First-principles data

With r2SCAN+U, we obtain for TaNiBa2O6 (No. 225) a Ni-projected spin moment magnitude from a calculation with spin-orbit coupling of 1.41 μ_B and a total spin magnetic moment with spin-orbit coupling of 1.00 μB per formula unit.
Calculations on Sc2YLaSe4 (No. 10) with r²SCAN yield an electric field gradient V_zz at La of -1.43 ×10²¹ V/m², an asymmetry parameter of the electric field gradient at La of 0.67, a La quadrupolar coupling magnitude of 7.11 MHz, a highest La NQR frequency of 1.45 MHz, an electric field gradient V_zz at Y of -0.57 ×10²¹ V/m² and an asymmetry parameter of the electric field gradient at Y of 0.39.
With r2SCAN+rVV10, we obtain for cubic barium dichloride (No. 225) an effective mass of electrons of 1.00 m_e.
Calculations on Ni13Co2 (No. 2) with r²SCAN yield an electric field gradient V_zz at Co of -1.45 ×10²¹ V/m², an asymmetry parameter of the electric field gradient at Co of 0.62, a Co quadrupolar coupling magnitude of 14.7 MHz and a highest Co NQR frequency of 3.02 MHz.
With r²SCAN, we obtain for Al3Sc4 (No. 191) a real part of the relative permittivity at 633 nm of -4.3 and an imaginary part of the relative permittivity at 633 nm of 22.
Calculations on CoZr2 (No. 12) with r²SCAN yield an average Bader volume of Zr of 18.2 Å^3 and an average Bader volume of Co of 19.8 Å^3.
With r²SCAN, we obtain for PuK2CsF6 (No. 146) a Pu-projected spin moment magnitude from a calculation with spin-orbit coupling of 4.22 μ_B and a total spin magnetic moment with spin-orbit coupling of 4.86 μB per formula unit.
With r2SCAN shifted to the HSE06 gap, we obtain for CuRbFr2F6 (No. 225) a long-wavelength index of refraction of 1.59, an optical dielectric constant of 2.54, a refractive index n (λ = 589 nm) of 1.61, a ν_d of 37, an absorption threshold for vertical transitions at α = 1 μm⁻¹ of 4.30 eV and a theoretical absorption onset relative to the band gap of 0.00 eV.
With r²SCAN, we obtain for AgCuYCa (No. 216) an ε_2^inter(0.5 eV) of 55, an ε_2^inter(0.75 eV) of 20, an ε_2^inter(1 eV) of 8.4, an ε_2^inter(1.25 eV) of 4.5, an ε_2^inter(1.5 eV) of 3.8 and an ε_2^inter(2 eV) of 6.0.
With r²SCAN, we obtain for Ti4NbMn (C2/m) an average Bader volume of Ti of 12.9 Å^3, an average Bader volume of Nb of 22.5 Å^3 and an average Bader volume of Mn of 21.3 Å^3.
With r²SCAN, we obtain for Cd3Tb (No. 194) a bare plasma frequency ω_pl of 4.30 eV, a Fermi-surface rms average of v_F of 5.88 ×10⁵ m/s, an interconnect figure of merit ρλ of 16.7 ×10⁻¹⁶ Ω m², a lowest free-carrier plasma energy of 4.19 eV, a maximum plasma frequency of 4.52 eV and a resistivity × MFP along the best axis of 14.8 ×10⁻¹⁶ Ω m².
Calculations on Ta2CrO6 (No. 12) with r2SCAN+U shifted to the HSE06 gap yield a refractive index (589 nm, 14° from c) of 2.05, a refractive index at 589 nm for light polarized along b of 2.08 and an index of refraction at 589 nm along a principal axis tilted 39° from a of 2.34.
With r²SCAN, we obtain for AlGaBa (No. 129) a shear modulus G of 22.7 GPa, a modulus of elasticity of 53.1 GPa, a Poisson ratio of 0.17, a density ρ of 4.64 g/cm3, a bulk modulus of elasticity of 24.4 GPa and an elastic anisotropy (universal index) of 1.4.
Calculations on C14H20N2O (No. 2) with r2SCAN+rVV10 yield a d_NN(C–H) of 1.09 Å, a d_NN(C–O) of 1.23 Å and a d_NN(C–N) of 1.36 Å.
With r²SCAN, we obtain for SnY2C (No. 166) a real part of the relative permittivity at 633 nm of 0.22 and an imaginary part of the relative permittivity at 633 nm of 11.
Calculations on Pb2Cm2O7 (Fd-3m) with r²SCAN yield a theoretical band gap in the presence of spin-orbit coupling of 0.20 eV.
With r²SCAN, we obtain for Ra2CmF8 (No. 12) a theoretical E_g^dir of 0.57 eV.
Calculations on Zn7AuCu5 (No. 44) with r²SCAN yield a real part of the relative permittivity at 633 nm of -20 and an imaginary part of the relative permittivity at 633 nm of 28.
Calculations on C5H5BF4KNO (No. 57) with r2SCAN+rVV10 yield an electric field gradient V_zz at N of -8.53 ×10²¹ V/m², an asymmetry parameter of the electric field gradient at N of 0.24, a N quadrupolar coupling magnitude of 4.21 MHz and a highest N NQR frequency of 3.42 MHz.
With r²SCAN, we obtain for InAgAu2 (No. 139) an electron occupation of the 5d subshell per gold atom of 9.7, a band center ε_5d − E_F of occupied Au states of -4.77 eV, an electron occupation of the 4d subshell per silver atom of 9.8, a band center ε_4d − E_F of occupied Ag states of -4.89 eV, an electron occupation of the 5s subshell per indium atom of 1.4 and a band center ε_5s − E_F of occupied In states of -6.21 eV.
Calculations on IrScFeO6 (No. 163) with HSE06 yield a maximum absolute site-projected moment within Fe spheres of 4.05 μ_B, a maximum absolute site-projected moment within Ir spheres of 1.13 μ_B and a maximum absolute site-projected moment within O spheres of 0.11 μ_B.
Calculations on Rh3Th (No. 221) with r²SCAN yield a bare plasma frequency ω_pl of 5.74 eV, a Fermi-surface rms average of v_F of 5.31 ×10⁵ m/s and an interconnect figure of merit ρλ of 8.23 ×10⁻¹⁶ Ω m².
Calculations on Zn3Mg2 (No. 64) with r²SCAN yield a hyperbolic window width of 0.00 eV and an avg. Im ε_inter for λ from 800 to 2500 nm of 64.
Calculations on TlCsI2Br6 (No. 2) with r2SCAN+rVV10 yield a centre of gravity of the occupied I 5p states with respect to the top of the valence band of -1.80 eV, an electron occupation of the 4p subshell per bromine atom of 5.3 and a centre of gravity of the occupied Br 4p states with respect to the top of the valence band of -1.94 eV.
Calculations on Zn2AgPd9 (No. 123) with r²SCAN yield an electric field gradient V_zz at Ag of 0.55 ×10²¹ V/m², an asymmetry parameter of the electric field gradient at Ag of 0.00, an electric field gradient V_zz at Zn of -0.33 ×10²¹ V/m², an asymmetry parameter of the electric field gradient at Zn of 0.00, a Zn quadrupolar coupling magnitude of 0.981 MHz and a highest Zn NQR frequency of 0.294 MHz.
Calculations on aluminium sulphide (Al2S3) (No. 9) with r2SCAN+SOC yield a spin-orbit-induced spin splitting in the valence band of 1 meV and a conduction band spin-splitting energy of 1 meV.
Calculations on Ce4B4At5 (No. 12) with r2SCAN+rVV10 yield an electron occupation of the 6p subshell per astatine atom of 5.2 and a centre of gravity of the occupied At 6p states with respect to the top of the valence band of -3.91 eV.
Calculations on Ir2CeB2 (No. 70) with r²SCAN yield a wavelength at the reflectance minimum of 580 nm and a reflectivity at the dip wavelength of 37 %.
With r²SCAN, we obtain for InPt5Si (No. 123) a stiffness coefficient c11 of 302 GPa, a stiffness coefficient c12 of 214 GPa, a stiffness coefficient c13 of 162 GPa, a stiffness coefficient c33 of 316 GPa, a stiffness coefficient c44 of 72.5 GPa and a stiffness coefficient c66 of 122 GPa.
With r2SCAN+rVV10, we obtain for AgTeSeCl (No. 14) an electric field gradient V_zz at Ag of 2.71 ×10²¹ V/m², an asymmetry parameter of the electric field gradient at Ag of 0.73, an electric field gradient V_zz at Te of -87.5 ×10²¹ V/m², an asymmetry parameter of the electric field gradient at Te of 0.40, an electric field gradient V_zz at Se of -36.0 ×10²¹ V/m² and an asymmetry parameter of the electric field gradient at Se of 0.70.
Calculations on RhMnYSi2 (No. 119) with r²SCAN yield a B_0 of 135 GPa.
Calculations on ZrLaBa2O6 (No. 12) with r²SCAN yield an electron occupation of the 4d subshell per zirconium atom of 1.8, a band center ε_4d − E_F of occupied Zr states of -2.35 eV, an electron occupation of the 2p subshell per oxygen atom of 5.0 and a band center ε_2p − E_F of occupied O states of -1.34 eV.